Formula, System, Theory, Si-N Wiberg bond order (bond to the leaving group), Intrinsic atomic orbital charge on the central Si [e], Intrinsic atomic orbital charge on the leaving N [e]
first intermediate in the aqueous cleavage of the Si-N bond of Si(NHSiH3)(OSiH3)(OH)-NHSiH3 (a cluster model of silicon oxynitride) by water, "3 further explicit waters, in pure water, associative path; at this point: adduct", ωB97M-V/SMD//B3LYP-D4, 0.64, 1.77, -1.13